DFT results

Within B3LYP-D4/C-PCM, the reaction of the F⁻ ion with Si(SiH3)3-H (a cluster model of Si) in water that breaks the Si-H bond (2 further explicit waters, etchant at 1 mol/L, associative path) (remark: this method missed its lab check) is found to have a Gibbs energy rise at 25 °C (between the two points that set ωB97M-V's barrier) of 114.8 kJ/mol.

Within B3LYP-D4/C-PCM, aqueous Si-N bond scission in Si(NHSiH3)2(NH2)-NHSiH3 (a cluster representing silicon nitride) by H3PO4 in the presence of H3O⁺ (3 further explicit waters, etchant at 1 mol/L, its parts already together, associative path) (remark: this method missed its lab check; ωB97M-V's Si-N barriers are far below those from measured etch rates) is found to have a Gibbs energy rise at 25 °C (between the two points that set ωB97M-V's barrier) of 50.9 kJ/mol.

the aqueous cleavage of the Si-O bond of Si-OH at a corner of the cage Si4O6, whose other corners bear H (a cluster model of SiO2) by acid hydrolysis with H3O⁺ (3 further explicit waters, etchant at 1 mol/L, associative path) was studied in B3LYP-D4/C-PCM (remark: this method missed its lab check; probably too high, as the hydronium must stay beside the bond), where its Gibbs energy rise at 25 °C (between the two points that set ωB97M-V's barrier) equals 69.7 kJ/mol.

Within B3LYP-D4/C-PCM, the cleavage of the Ge–Ge bond in the Ge cluster model GeH2(GeH3)-GeH3 by aqueous OH⁻ (6 further explicit waters, etchant at 1 mol/L, direct path with no adduct) (remark: this method missed its lab check; ωB97M-V's barriers for Ge and SiGe are far above those from measured etch rates) is found to have a Gibbs energy rise at 25 °C (between the two points that set ωB97M-V's barrier) of 112.2 kJ/mol.

the aqueous cleavage of the Si-N bond of Si(OH)3-NHSi(NH2)3 (a cluster model of silicon nitride) by OH⁻ (3 further explicit waters, etchant at 1 mol/L, associative path) was studied in B3LYP-D4/C-PCM (remark: this method missed its lab check; ωB97M-V's Si-N barriers are far below those from measured etch rates), where its Gibbs energy rise at 25 °C (between the two points that set ωB97M-V's barrier) equals 64.7 kJ/mol.

Within B3LYP-D4/C-PCM, the reaction of H3PO4 with Si(OH)2F–OSiH3 (model compound for SiO2) that cleaves the Si–O linkage in aqueous solution (2 further explicit waters, etchant at 1 mol/L, associative path) (remark: this method missed its lab check) is found to have a Gibbs energy rise at 25 °C (between the two points that set ωB97M-V's barrier) of 52.3 kJ/mol.

Within B3LYP-D4/C-PCM, the aqueous oxidation of the Si-H bond of Si(OH)3-H by peracetic acid with HF (3 further explicit waters, etchant at 1 mol/L, its parts already together, multistep oxidation) (remark: this method missed its lab check) is found to have a Gibbs energy rise at 25 °C (between the two points that set ωB97M-V's barrier) of 78.4 kJ/mol.

Within B3LYP-D4/C-PCM, Si(SiH3)(OH)2-H + H3O⁺ (aq), acid hydrolysis of the Si-H bond (Si cluster) (3 further explicit waters, etchant at 1 mol/L, direct path with no adduct) (remark: this method missed its lab check; probably too high, as the hydronium must stay beside the bond) is found to have a Gibbs energy rise at 25 °C (between the two points that set ωB97M-V's barrier) of 119.8 kJ/mol.

the aqueous cleavage of the Si-O bond of Si(OH)2-O in the ring Si(OH)2O(SiH2O)3 (a cluster model of SiO2) by HF with H3PO4 (3 further explicit waters, etchant at 1 mol/L, its parts already together, associative path) was studied in B3LYP-D4/C-PCM (remark: this method missed its lab check), where its Gibbs energy rise at 25 °C (between the two points that set ωB97M-V's barrier) equals 54.6 kJ/mol.

the aqueous oxidation of the Si-Ge bond of Si(GeH3)(OH)2-GeH3 (a cluster model of SiGe) by H2O2 (2 further explicit waters, etchant at 1 mol/L, multistep oxidation) was studied in B3LYP-D4/C-PCM (remark: this method missed its lab check; a lower path may exist; ωB97M-V's barriers for Ge and SiGe are far above those from measured etch rates), where its Gibbs energy rise at 25 °C (between the two points that set ωB97M-V's barrier) equals 101.9 kJ/mol.

HF2⁻-induced rupture of the Si–C bond of SiF3-CH2CH2SiH3 (a molecular model of SiC or SiCO) in aqueous media (3 further explicit waters, etchant at 1 mol/L, associative path) was studied in B3LYP-D4/C-PCM (remark: this method missed its lab check; B3LYP-D4 and ωB97M-V disagree, so the saddle may be misplaced), where its Gibbs energy rise at 25 °C (between the two points that set ωB97M-V's barrier) equals 135.1 kJ/mol.

the aqueous cleavage of the Ge-Ge bond of GeH3-GeH3 (a cluster model of germanium) by acid hydrolysis with H3O⁺ (3 further explicit waters, etchant at 1 mol/L, direct path with no adduct) was studied in B3LYP-D4/C-PCM (remark: this method missed its lab check; ωB97M-V's barriers for Ge and SiGe are far above those from measured etch rates), where its Gibbs energy rise at 25 °C (between the two points that set ωB97M-V's barrier) equals 196.0 kJ/mol.

the aqueous oxidation of the Si-P bond of Si(OH)3-PH2 (a cluster model of phosphorus-doped silicon) by HO2⁻ (3 further explicit waters, etchant at 1 mol/L, multistep oxidation) was studied in B3LYP-D4/C-PCM (remark: this method missed its lab check), where its Gibbs energy rise at 25 °C (between the two points that set ωB97M-V's barrier) equals 48.2 kJ/mol.

Within B3LYP-D4/C-PCM, the solution-phase Si-Si bond oxidation of Si(OH)3-SiH2OH (Si cluster model, oxidizer: H2O2, solvent: water) (3 further explicit waters, etchant at 1 mol/L, multistep oxidation) (remark: this method missed its lab check) is found to have a Gibbs energy rise at 25 °C (between the two points that set ωB97M-V's barrier) of 80.4 kJ/mol.

Within B3LYP-D4/C-PCM, cleavage of the Si–O bond in Si(OH)3-OH by OH⁻ in aqueous solution (1 further explicit water, etchant at 1 mol/L, associative path) (remark: this method missed its lab check; with so few waters the barrier may be far off) is found to have a Gibbs energy rise at 25 °C (between the two points that set ωB97M-V's barrier) of 61.8 kJ/mol.

Within B3LYP-D4/C-PCM, the aqueous cleavage of the Ge-Ge bond of GeH(GeH3)(OH)-GeH3 (a cluster model of germanium) by F⁻ with NH4⁺ (3 further explicit waters, etchant at 1 mol/L, its parts already together, direct path with no adduct) (remark: this method missed its lab check; ωB97M-V's barriers for Ge and SiGe are far above those from measured etch rates) is found to have a Gibbs energy rise at 25 °C (between the two points that set ωB97M-V's barrier) of 139.7 kJ/mol.